First-principles data

SrCaAu2Sn2 (P-3m1) / HSE06 / ΔEf -0.7 eV/atom